Simulation summary

- an As dangling bond (backed by two Ga and one In) with added H near the interface of Al2O3 on In0.5Ga0.5As(110), 0.6 Å into the In0.5Ga0.5As from interface 1, the upper (110) face of In0.5Ga0.5As against Al2O3: r²SCAN (remark: one site in one model; one charge is only metastable; a lower structure may be missing; includes a wider rearrangement of the stack; the carrier is trapped on other atoms nearby; the same calculation in HSE06 missed its lab check) Fermi level position above the In0.5Ga0.5As VBM where the stable charge state changes between +2 and +1 -0.45 eV